* initially bare amorphous HfO2, then modified (O replaced by 2 Cl: 0.8 per nm²), recoil ejection of Hf from the surface, kick along the outward normal to the Hf atom, which has 5 Hf-O and 1 Hf-Cl bonds to the surface and lies 1.50 Å below the highest atom, 1.19 nm² cell at 0 K, one trajectory after a recoil of 18.69 eV, the departing fragment being the kicked atoms with any ligands that hung on them, less any that have broken away: r²SCAN molecular dynamics (remark: a learned potential made the glass) restoring force on the departing fragment at 113.92 fs 1.15 eV/Å, restoring force on the departing fragment at 150.38 fs -1.27 eV/Å, restoring force on the departing fragment at 183.37 fs 2.04 eV/Å, restoring force on the departing fragment at 226.39 fs 3.83 eV/Å, restoring force on the departing fragment at 286.26 fs 0.02 eV/Å